TaPd3 (P6_3/mmc, #194)
functional: r2SCAN+rVV10
calculated band gap: 0.0 eV

Sb2Te5 (C2/m)
functional: rev-vdW-DF2
volume: 35 Å³ per atom

In5AsSb4 (Imm2, #44)
functional: PET-OMAD-S+D3(BJ) (machine-learned potential)
volume: 32 Å³ per atom

PdPtH6 (R-3, #148), -0.8% biaxial strain in the (10-10) plane
functional: r2SCAN+SOC
volume: 8 Å³ per atom